First-principles data

Compound, Symmetry, Case, Functional, Remark, "Formation energy relative to that of C's most stable site (extreme Ni-rich limit, where a native defect costs no energy) [eV]", "Formation energy relative to that of C's most stable site (extreme Al-rich limit, where a native defect costs no energy) [eV]", Formation energy relative to that of C's most stable site (chemical potentials midway between their two extremes) [eV]
nickel monoaluminide, Pm-3m, rearranged defect that began as C on Al's site, GGA-PBEsol, not checked against measurements; a host atom left its site as it relaxed, 0.00, 1.04, 0.23